The (001) surface of GdP5 (P21/m) (15.5 Å film) was studied in TASK, where its maximum local spin moment equals 6.799 μ_B.

Within r2SCAN+D3(BJ), substitutional Al on the Ge site (Al_Ge) in Ba₂GeP₂ (P2₁/c) (1/8 substitution) (remark: doubtful: it includes the strain energy of another functional's geometry) is found to have a substitutional energy of -0.07 eV.